First-principles data

r2SCAN+U, scaled to measurement predicts that NaMgZnBeScSe5 in No. 1 has an E_em(Mn²⁺) from r²SCAN+U of 1.80 eV.
r2SCAN+U, scaled to measurement predicts that BaCaZnGa2SnO8 in Pc (remark: relaxed in a mixed state, so perhaps too high) has an E_em(Mn²⁺) from r²SCAN+U of 2.29 eV.
r2SCAN+U, scaled to measurement predicts that LiMg2ZnInO5 in Cm has an E_em(Mn²⁺) from r²SCAN+U of 1.75 eV.
r2SCAN+U, scaled to measurement predicts that PbZnAlF7 in C2/c (ion: Mn2+) has an E_em(Mn²⁺) from r²SCAN+U of 2.29 eV.